Calculated properties

With transition-state theory on rev-vdW-DF2//r2SCAN+rVV10, we obtain for bis(ethylbenzene)molybdenum adsorbed on a full inhibitor layer of aniline (bound by aniline → C6H6N* + ½ H2; 2.6 per nm²), less one molecule per cell, on bare Mo(110) (1.54 nm² cell, gas at 10 Pa) (remark: not checked against measurements; a structure isn't fully relaxed; with estimated vibrations) a log10 of the equilibrium fractional coverage by the intact molecule, ignoring reactions (250 °C) of -1.1.

Calculations on (3-aminopropyl)triethoxysilane adsorbed on bare (100) face of TiN (10 Pa gas pressure, 1.16 nm² cell) with transition-state theory on rev-vdW-DF2//r2SCAN+rVV10 (remark: not checked against measurements; crowded by its periodic images) yield a log10 of the equilibrium fractional coverage by the intact molecule, ignoring reactions (250 °C) of 0.0.

Calculations on HfCl4 adsorbed on a full inhibitor layer of butylphosphonic acid (bound by BuPO3H2 → PC4H10O3* + ½ H2; 5.4 per nm²) on bare W(110) (1.48 nm² cell, gas at 10 Pa) with transition-state theory on optB88-vdW//r2SCAN+rVV10 (remark: not checked against measurements; the reference layer relaxed to a lower form; with estimated vibrations) yield a log10 of the equilibrium fractional coverage by the intact molecule, ignoring reactions (250 °C) of -7.9.

With transition-state theory on ωB97M-V//r2SCAN+rVV10, we obtain for butyl(dimethylamino)dimethylsilane adsorbed on methylated a-SiO2 representing SiOCH, with surface densities of 2.8 nm⁻² for Si-CH3 and 1.4 nm⁻² for OH (10 Pa gas pressure, 1.45 nm² cell) (remark: not checked against measurements; one patch of a glass that a learned potential made; the slab may have a lower form) a log10 of the equilibrium fractional coverage by the intact molecule, ignoring reactions (250 °C) of -5.6.

With transition-state theory on optB88-vdW//r2SCAN+rVV10, we obtain for Mo(CO)6 adsorbed on a full inhibitor layer of acetylacetone (enol) (bound by Hacac + OH* → C5H7O2* + H2O; 3.6 per nm²), less one molecule per cell, on amorphous Al2O3 surface with an OH density of 7.2 nm⁻² (10 Pa gas pressure, 1.11 nm² cell) (remark: not checked against measurements; one patch of a glass that a learned potential made; the slab has a lower form; with estimated vibrations) a log10 of the equilibrium fractional coverage by the intact molecule, ignoring reactions (250 °C) of -7.1.

Calculations on HfI4 adsorbed on a full inhibitor layer of ethanol (bound by EtOH + OH* → C2H5O* + H2O; 5.9 per nm²), less one molecule per cell, on amorphous HfO2 surface with an OH density of 6.7 nm⁻² (10 Pa gas pressure, 1.19 nm² cell) with transition-state theory on r2SCAN+rVV10 (remark: not checked against measurements; one patch of a glass that a learned potential made; with estimated vibrations) yield a log10 of the equilibrium fractional coverage by the intact molecule, ignoring reactions (250 °C) of -7.6.

Calculations on dicarbonyl(cyclopentadienyl)(ethyl)ruthenium adsorbed on a full inhibitor layer of (dimethylamino)trimethylsilane (bound by SiMe3(NMe2) → SiC5H14N* + ½ H2; 1.9 per nm²), less one molecule per cell, on pristine Ru(0001) (10 Pa gas pressure, 1.57 nm² cell) with transition-state theory on optB88-vdW//r2SCAN+rVV10 (remark: not checked against measurements; with estimated vibrations) yield a log10 of the equilibrium fractional coverage by the intact molecule, ignoring reactions (250 °C) of 0.0.

Calculations on bis(ethylcyclopentadienyl)ruthenium adsorbed on a full inhibitor layer of CF3COOH (bound by CF3COOH → C2O2F3* + ½ H2; 6.1 per nm²), less one molecule per cell, on bare Cu(111) (1.48 nm² cell, gas at 10 Pa) with transition-state theory on optB88-vdW//r2SCAN+rVV10 (remark: not checked against measurements; the adsorbed precursor is ionized, so this holds only at about one per cell; with estimated vibrations) yield a log10 of the equilibrium fractional coverage by the intact molecule, ignoring reactions (250 °C) of -1.8.